Compound & Symmetry & Case & Method & Result \\
\hline
Pd25Ge9 & P-3, No. 147 & - & r2SCAN & bulk modulus B0 170 GPa \\
ZnAlON & P3m1, No. 156 & - & r2SCAN & mass per unit volume 4.63 g/cm³; decomposition energy ΔEd (compound minus competing phases) 6 meV per atom; crystal binding energy relative to isolated atoms 4.86 eV/atom \\
Sc6Ni5Ru & Cmmm, No. 65 & - & r2SCAN & bulk modulus B0 122 GPa \\
Zn2SnSiN4 & Pc, No. 7 & - & HSE06 & computed energy band gap 2.89 eV \\
LaMg2Si2 & P4/mmm & (111) surface & r2SCAN & vacuum work function 3.80 eV \\
C6H12O & Pc & - & r2SCAN+rVV10 & computed energy band gap 5.95 eV \\
Ba8Pt7ZrTe8O48 & P312, No. 149 & - & r2SCANh & computed band gap in the presence of spin-orbit coupling 3.47 eV; mass per unit volume 6.49 g/cm³; decomposition energy ΔEd (compound minus competing phases) -1 meV per atom \\
SrNi10P6 & Pnma, No. 62 & - & r2SCAN & net spin moment 0.00 Bohr magnetons per atom \\
TaNi5 & C2/m, No. 12 & - & r2SCAN+rVV10 & bulk modulus B0 244 GPa \\
Heusler MgNi2In (111) surface & - & NM calculation & PBEsol & γ_surf 1.57 J/m^2 \\
LiAgO & I4/mmm & (110) surface & r2SCAN & γ_surf 0.44 J/m^2 \\
Ga7AlNb8O32 (101) surface & Cm, No. 8 & - & r2SCAN & γ_surf 0.97 J/m^2 \\